Formula; Symmetry; System; Method; Remark; Result
MnNiSTe; R3m; neutral Mn-on-Te antisite, 28-atom cell, from the pure elements; PET-OMat-S (machine-learned potential); doubtful: it includes the strain energy of another functional's geometry; ΔE_f 2.0 eV
PtMn5C2; Immm, #71; -; AM05; -; "near-Fermi-level density of states (DOS, window half-width ≈ 0.4 eV) 1.112 states/eV per atom; spin polarisation in the vicinity of the Fermi level 9.73 %; largest single-site spin moment (m_max) 2.162 μ_B"